With LDA, we obtain for niobium tungsten telluride (NbW$_{3}$Te$_{8}$) (Pm) a density of states within about 0.4 eV of the Fermi level of 0.320 states/eV per atom.
Calculations on HfZrTi$_{2}$Ge$_{2}$Si$_{6}$ (C2) with GGA-PBEsol yield a density of states within about 0.4 eV of the Fermi level of 0.354 states/eV per atom and an energy of mixing from HfTiGeSi3 and ZrTiGeSi3 in the C2 structure of 0.038 meV/atom.